{"formula": "a-InGaZnO (In:Ga:Zn = 3:1:1)", "case": "In atom (bonded to 6 O at 2.07 to 2.25 Å), quenched sample no. 5, free of defects", "xc": "HSE06 on r²SCAN geometries", "remark": "such values missed their lab check, which had only other elements; a learned potential made the glass", "¹¹⁵In quadrupolar coupling constant C_Q [MHz]": -205}
{"formula": "amorphous indium-gallium oxide (1:5 In:Ga)", "case": "In atom (bonded to 5 O; 3.01 Å from the defect) at interstitial H (charge -1; as a hydroxyl; nearest metals Ga at 2.6 Å, Ga at 2.6 Å, Ga at 2.7 Å, Ga at 2.8 Å and Ga at 3.0 Å)", "xc": "LAK on r²SCAN geometries", "remark": "such values missed their lab check, which had only other elements; a learned potential made the glass; metals trap two of the electrons, and in HSE06 such forms are almost never as stable as charge +1; includes a lasting rearrangement of the glass", "¹¹⁵In quadrupolar coupling constant C_Q [MHz]": -103}
{"formula": "amorphous indium-zinc oxide (2:1 In:Zn)", "case": "In atom (bonded to 5 O; 2.54 Å from the defect) at interstitial H (charge +1; as a hydroxyl; nearest metals In at 2.5 Å, In at 2.6 Å, Zn at 2.7 Å, In at 2.8 Å and Zn at 2.9 Å)", "xc": "r2SCAN meta-GGA", "remark": "such values missed their lab check, which had only other elements; a learned potential made the glass", "¹¹⁵In quadrupolar coupling constant C_Q [MHz]": -50, "electric-field-gradient (EFG) asymmetry η": 0.22}
{"formula": "amorphous In-Zn oxide (In:Zn = 5:1)", "case": "In atom (bonded to 5 O; 2.80 Å from the defect) at interstitial H (charge -1; as a hydroxyl; nearest metals Zn at 2.5 Å, Zn at 2.6 Å, In at 2.7 Å, In at 2.7 Å and In at 2.8 Å)", "xc": "HSE06 on r²SCAN geometries", "remark": "such values missed their lab check, which had only other elements; a learned potential made the glass; it may ionize in a larger cell; metals trap two of the electrons, and in HSE06 such forms are almost never as stable as charge +1", "¹¹⁵In quadrupolar coupling constant C_Q [MHz]": -323}
{"formula": "amorphous In-Ga-Zn oxide (In:Ga:Zn = 1:3:2)", "case": "In atom (bonded to 5 O; 3.60 Å from the defect) at interstitial H (charge +1; as a hydroxyl; nearest metals Ga at 2.5 Å, Ga at 2.5 Å, Ga at 3.3 Å, Zn at 3.4 Å and Ga at 3.5 Å)", "xc": "HSE06 on r²SCAN geometries", "remark": "such values missed their lab check, which had only other elements; a learned potential made the glass", "¹¹⁵In quadrupolar coupling constant C_Q [MHz]": -148}
{"formula": "amorphous indium-gallium oxide (3:1 In:Ga)", "case": "In atom (bonded to 6 O; 3.94 Å from the defect) at an O vacancy (charge 0; the missing O was bonded to 3 In and 1 Ga; nearest metals In at 1.5 Å, In at 2.4 Å, Ga at 2.5 Å, In at 2.6 Å and In at 2.8 Å)", "xc": "r2SCAN meta-GGA", "remark": "such values missed their lab check, which had only other elements; a learned potential made the glass; it may ionize in a larger cell; includes a lasting rearrangement of the glass", "¹¹⁵In quadrupolar coupling constant C_Q [MHz]": 174, "electric-field-gradient (EFG) asymmetry η": 0.89}
{"formula": "amorphous indium-zinc oxide (1:1 In:Zn)", "case": "In atom (bonded to 5 O at 2.06 to 2.26 Å), quenched sample no. 6, free of defects", "xc": "HSE06 on r²SCAN geometries", "remark": "such values missed their lab check, which had only other elements; a learned potential made the glass", "¹¹⁵In quadrupolar coupling constant C_Q [MHz]": 352}
{"formula": "amorphous indium-gallium oxide (2:1 In:Ga)", "case": "In atom (neighbours O at 2.11, 2.20, 2.38, 2.39, 2.48 and 2.60 Å; H at 1.75 Å; nearest metal In at 3.06 Å; 1.75 Å from the defect) at interstitial H (charge -1; as H on metal; nearest metals In at 1.7 Å, Ga at 2.6 Å, In at 2.8 Å, In at 3.0 Å and In at 3.4 Å)", "xc": "LAK on r²SCAN geometries", "remark": "such values missed their lab check, which had only other elements; a learned potential made the glass; usually not the lowest form at this charge; includes a lasting rearrangement of the glass", "¹¹⁵In quadrupolar coupling constant C_Q [MHz]": -344, "electric-field-gradient (EFG) asymmetry η": 0.85}
{"formula": "In2O3 with an amorphous structure", "case": "In atom (bonded to 5 O; 4.00 Å from the defect) at interstitial H (charge -1; as a hydroxyl; nearest metals In at 2.6 Å, In at 2.7 Å, In at 2.7 Å, In at 2.7 Å and In at 2.9 Å)", "xc": "LAK on r²SCAN geometries", "remark": "such values missed their lab check, which had only other elements; a learned potential made the glass; it may ionize in a larger cell; metals trap two of the electrons, and in HSE06 such forms are almost never as stable as charge +1", "¹¹⁵In quadrupolar coupling constant C_Q [MHz]": -116}
{"formula": "a-InGaZnO (In:Ga:Zn = 10:1:1)", "case": "In atom (bonded to 5 O at 2.07 to 2.56 Å), quenched sample no. 5, free of defects", "xc": "r2SCAN meta-GGA", "remark": "such values missed their lab check, which had only other elements; a learned potential made the glass", "¹¹⁵In quadrupolar coupling constant C_Q [MHz]": 237, "electric-field-gradient (EFG) asymmetry η": 0.37}
{"formula": "a-InGaZnO (In:Ga:Zn = 1:4:1)", "case": "In atom (bonded to 6 O at 2.11 to 2.55 Å), quenched sample no. 5, free of defects", "xc": "HSE06 on r²SCAN geometries", "remark": "such values missed their lab check, which had only other elements; a learned potential made the glass", "¹¹⁵In quadrupolar coupling constant C_Q [MHz]": 170}
{"formula": "amorphous In-Ga-Zn oxide (In:Ga:Zn = 4:2:3)", "case": "In atom (neighbours O at 2.10, 2.13, 2.15, 2.15 and 2.20 Å; nearest metal Zn at 3.24 Å; 2.14 Å from the defect) at an O vacancy (charge +2; the missing O was bonded to 2 In, 1 Ga and 1 Zn; nearest metals In at 2.1 Å, Zn at 2.3 Å, Ga at 2.5 Å, In at 2.7 Å and In at 3.4 Å)", "xc": "r2SCAN meta-GGA", "remark": "such values missed their lab check, which had only other elements; a learned potential made the glass", "¹¹⁵In quadrupolar coupling constant C_Q [MHz]": 239, "electric-field-gradient (EFG) asymmetry η": 0.19}
{"formula": "amorphous indium-zinc oxide (1:5 In:Zn)", "case": "In atom (bonded to 5 O; 3.05 Å from the defect) at an O vacancy holding two H (charge 0; as two H on metals; the missing O was bonded to 2 In and 2 Zn; nearest metals Zn at 1.9 Å, In at 2.2 Å, In at 2.5 Å, Zn at 2.7 Å and Zn at 3.6 Å)", "xc": "LAK on r²SCAN geometries", "remark": "such values missed their lab check, which had only other elements; a learned potential made the glass", "¹¹⁵In quadrupolar coupling constant C_Q [MHz]": 345}
{"formula": "a-InGaZnO (In:Ga:Zn = 3:1:2)", "case": "In atom (bonded to 6 O; to 5 O without the defect; 2.98 Å from the defect) at an O vacancy (charge +2; the missing O was bonded to 2 In and 1 Zn; nearest metals Zn at 2.2 Å, In at 2.3 Å, In at 2.4 Å, Zn at 2.7 Å and In at 3.0 Å)", "xc": "HSE06 on r²SCAN geometries", "remark": "such values missed their lab check, which had only other elements; a learned potential made the glass; includes a lasting rearrangement of the glass", "¹¹⁵In quadrupolar coupling constant C_Q [MHz]": 116}
{"formula": "a-InGaZnO (In:Ga:Zn = 4:1:1)", "case": "In atom (bonded to 5 O; 3.88 Å from the defect) at an O vacancy holding one H (charge -1; as H on metal; the missing O was bonded to 3 In and 1 Zn; nearest metals In at 1.9 Å, Zn at 2.2 Å, In at 2.3 Å, In at 2.5 Å and Ga at 3.2 Å)", "xc": "r2SCAN meta-GGA", "remark": "such values missed their lab check, which had only other elements; a learned potential made the glass; it may ionize in a larger cell; metals trap two of the electrons, and in HSE06 such forms are almost never as stable as charge +1", "¹¹⁵In quadrupolar coupling constant C_Q [MHz]": 183, "electric-field-gradient (EFG) asymmetry η": 0.47}
{"formula": "amorphous In-Ga-Zn oxide (In:Ga:Zn = 2:3:1)", "case": "In atom (bonded to 5 O; 3.10 Å from the defect) at an O vacancy holding one H (charge -1; as H on metal; the missing O was bonded to 1 In, 1 Ga and 1 Zn; nearest metals In at 1.8 Å, Zn at 2.1 Å, Ga at 2.3 Å, In at 3.2 Å and In at 3.3 Å)", "xc": "LAK on r²SCAN geometries", "remark": "such values missed their lab check, which had only other elements; a learned potential made the glass; it may ionize in a larger cell; metals trap two of the electrons, and in HSE06 such forms are almost never as stable as charge +1; includes a lasting rearrangement of the glass; the sign means little, as η is near 1", "¹¹⁵In quadrupolar coupling constant C_Q [MHz]": -159}
{"formula": "amorphous indium-gallium oxide (1:2 In:Ga)", "case": "In atom (bonded to 5 O and 1 H; to 5 O without the defect; 1.91 Å from the defect) at interstitial H (charge -1; as H on metal; nearest metals Ga at 1.7 Å, In at 1.9 Å, Ga at 3.1 Å, Ga at 3.2 Å and In at 3.2 Å)", "xc": "r2SCAN meta-GGA", "remark": "such values missed their lab check, which had only other elements; a learned potential made the glass; usually not the lowest form at this charge; includes a lasting rearrangement of the glass", "¹¹⁵In quadrupolar coupling constant C_Q [MHz]": 133, "electric-field-gradient (EFG) asymmetry η": 0.62}
{"formula": "a-InGaZnO (In:Ga:Zn = 2:1:2)", "case": "In atom (with a share of the trapped electrons; neighbours O at 2.05, 2.21 and 2.22 Å; nearest metal Zn at 2.71 Å; 3.73 Å from the defect) at interstitial H (charge -1; as a hydroxyl; nearest metals In at 2.7 Å, Zn at 2.7 Å, Zn at 2.7 Å, Ga at 2.9 Å and Zn at 3.0 Å)", "xc": "HSE06 on r²SCAN geometries", "remark": "such values missed their lab check, which had only other elements; a learned potential made the glass; metals trap two of the electrons, and in HSE06 such forms are almost never as stable as charge +1; includes a lasting rearrangement of the glass", "¹¹⁵In quadrupolar coupling constant C_Q [MHz]": -449, "electric-field-gradient (EFG) asymmetry η": 0.39}
{"formula": "amorphous In-Ga-Zn oxide (In:Ga:Zn = 1:2:1)", "case": "In atom (bonded to 5 O; 3.45 Å from the defect) at an O vacancy (charge +2; the missing O was bonded to 1 In and 2 Ga; nearest metals In at 2.4 Å, Ga at 2.4 Å, Zn at 2.7 Å, Zn at 2.8 Å and Zn at 3.0 Å)", "xc": "LAK on r²SCAN geometries", "remark": "such values missed their lab check, which had only other elements; a learned potential made the glass", "¹¹⁵In quadrupolar coupling constant C_Q [MHz]": -240}
{"formula": "a-InGaZnO (In:Ga:Zn = 5:1:6)", "case": "In atom (bonded to 6 O; 3.40 Å from the defect) at an O vacancy (charge +2; the missing O was bonded to 4 Zn; nearest metals Zn at 2.5 Å, Zn at 2.6 Å, Zn at 2.6 Å, Zn at 2.9 Å and Zn at 3.0 Å)", "xc": "r2SCAN meta-GGA", "remark": "such values missed their lab check, which had only other elements; a learned potential made the glass", "¹¹⁵In quadrupolar coupling constant C_Q [MHz]": -227, "electric-field-gradient (EFG) asymmetry η": 0.79}
{"formula": "a-InGaZnO (In:Ga:Zn = 1:1:2)", "case": "In atom (bonded to 6 O; to 5 O without the defect; 3.75 Å from the defect) at interstitial H (charge -1; as H on metal; nearest metals Zn at 1.6 Å, Ga at 1.8 Å, Zn at 2.9 Å, Ga at 3.0 Å and Ga at 3.3 Å)", "xc": "r2SCAN meta-GGA", "remark": "such values missed their lab check, which had only other elements; a learned potential made the glass; usually not the lowest form at this charge; includes a lasting rearrangement of the glass", "¹¹⁵In quadrupolar coupling constant C_Q [MHz]": 109, "electric-field-gradient (EFG) asymmetry η": 0.39}
{"formula": "a-InGaZnO (In:Ga:Zn = 2:1:3)", "case": "In atom (bonded to 5 O; 2.32 Å from the defect) at interstitial H (charge -1; as a hydroxyl; nearest metals In at 2.3 Å, In at 2.5 Å, Zn at 2.5 Å, Zn at 2.6 Å and Zn at 2.7 Å)", "xc": "r2SCAN meta-GGA", "remark": "such values missed their lab check, which had only other elements; a learned potential made the glass; metals trap two of the electrons, and in HSE06 such forms are almost never as stable as charge +1", "¹¹⁵In quadrupolar coupling constant C_Q [MHz]": 127, "electric-field-gradient (EFG) asymmetry η": 0.56}
{"formula": "a-InGaZnO (In:Ga:Zn = 3:2:1)", "case": "In atom (neighbours O at 2.08, 2.12, 2.13, 2.33 and 2.38 Å; H at 1.93 Å; nearest metal In at 3.12 Å; 1.93 Å from the defect) at an O vacancy holding one H (charge +1; as H on metal; the missing O was bonded to 3 In and 1 Ga; nearest metals In at 2.1 Å, In at 2.3 Å, In at 2.3 Å, Ga at 2.4 Å and Ga at 3.7 Å)", "xc": "LAK on r²SCAN geometries", "remark": "such values missed their lab check, which had only other elements; a learned potential made the glass", "¹¹⁵In quadrupolar coupling constant C_Q [MHz]": 335, "electric-field-gradient (EFG) asymmetry η": 0.36}
{"formula": "amorphous In-Ga oxide (In:Ga = 1:1)", "case": "In atom (with a share of the trapped electrons; neighbours O at 2.06, 2.15 and 2.15 Å; nearest metal Ga at 2.57 Å; 1.32 Å from the defect) at an O vacancy (charge 0; the missing O was bonded to 1 In and 2 Ga; nearest metals In at 1.3 Å, Ga at 1.6 Å, In at 3.5 Å, Ga at 3.5 Å and Ga at 3.5 Å)", "xc": "r2SCAN meta-GGA", "remark": "such values missed their lab check, which had only other elements; a learned potential made the glass; includes a lasting rearrangement of the glass", "¹¹⁵In quadrupolar coupling constant C_Q [MHz]": -314, "electric-field-gradient (EFG) asymmetry η": 0.80}